DFT results

(110) wurtz-stannite MgCu2SiS4 surface; r2SCAN+rVV10; specific surface energy 0.5 J m⁻²
(10-11) Ca6N2Te3 surface [R-3c]; r2SCAN+rVV10 (remark: may be polar); specific surface energy 1.0 J m⁻²
(10-11) Ga10ZnO16 surface [R3m]; DFT-r2SCAN (remark: may be polar); specific surface energy 1.3 J m⁻²
Sr16Rh8Ta7NbO48 [I4/m], (100) surface; DFT-r2SCAN; specific surface energy 1.6 J m⁻²
(20-1) ThTl2Te3 surface [P2_1/m]; r2SCAN+rVV10; specific surface energy 0.3 J m⁻²
(110) half-Heusler PtMgSb surface; DFT-r2SCAN; specific surface energy 1.0 J m⁻²
(0001) PbZr2N surface [P6_3/mmc]; DFT-r2SCAN; specific surface energy 1.2 J m⁻²
(102) CuTlTe surface [P4/nmm]; r2SCAN+rVV10 (remark: perhaps lowered by a distortion); specific surface energy 0.2 J m⁻²
(111) Au2GeSe2S surface [Cmc2_1]; r2SCAN+rVV10; specific surface energy 0.2 J m⁻²
(100) BeCd3Te4 surface [P-43m]; r2SCAN+rVV10; specific surface energy 0.5 J m⁻²
(10-11) Sn16SeS31 surface [R3m]; DFT-r2SCAN; specific surface energy 0.4 J m⁻²
(03-2) WTa8Ti7C16 surface [P-1]; DFT-r2SCAN; specific surface energy 1.7 J m⁻²
(210) Y3Ge2 surface [P4/mbm]; DFT-r2SCAN; specific surface energy 1.2 J m⁻²
Zr5NiSb9 [P4/n], (001) surface, no spin; DFT-r2SCAN; specific surface energy 0.8 J m⁻²
(111) Ta8BiLa7O8N16 surface [Fmm2]; DFT-r2SCAN (remark: may be polar); specific surface energy 1.5 J m⁻²
(01-12) corundum-type In2O3 surface; DFT-r2SCAN; specific surface energy 1.3 J m⁻²
(100) CrCu16Ca7S16 surface [C2/m]; DFT-r2SCAN; specific surface energy 0.7 J m⁻²
(001) Au2ZnF8 surface [P2_1/c]; r2SCAN+rVV10; specific surface energy 0.6 J m⁻²
(110) CuSr2Si3 surface [Fmmm]; DFT-r2SCAN; specific surface energy 1.0 J m⁻²
(010) Cd2PtCa surface [Cmcm]; DFT-r2SCAN; specific surface energy 0.8 J m⁻²
(211) In2TeS2 surface [I4_1md]; r2SCAN+rVV10 (remark: may be polar); specific surface energy 0.6 J m⁻²
(100) TiHf3Pb4O12 surface [Pm]; DFT-r2SCAN; specific surface energy 1.0 J m⁻²
(121) Ag16TlB15Se32 surface [I-4]; DFT-r2SCAN; specific surface energy 0.3 J m⁻²
(110) NiFe7 surface [Im-3m]; DFT-r2SCAN; specific surface energy 2.5 J m⁻²
(10-2) As4S4 surface [C2/c]; r2SCAN+rVV10; specific surface energy 0.2 J m⁻²
K3Na8Fe(NO3)2(SO4)6·6H2O [R-3], (11-20) surface; r2SCAN+U+rVV10 (remark: may be polar); specific surface energy 0.5 J m⁻²
Ir2InB2 [I4/mmm], (103) surface; DFT-r2SCAN; specific surface energy 1.3 J m⁻²
(001) CrRb2O4 surface [Pnma], treated as non-magnetic; DFT-r2SCAN; specific surface energy 0.2 J m⁻²
(061) FeYSi2 surface [Cmcm]; DFT-r2SCAN; specific surface energy 1.2 J m⁻²
(211) CuZr4Si surface [P4/mcc]; DFT-r2SCAN; specific surface energy 1.8 J m⁻²
(210) beta-AuTi3 surface; DFT-r2SCAN; specific surface energy 2.1 J m⁻²
rock-salt InP [Fm-3m], (100) surface; DFT-r2SCAN; specific surface energy 0.5 J m⁻²; vs measured: InP (F-43m): surface energy 0.86 J/m² ((110) face, fracture surface energy)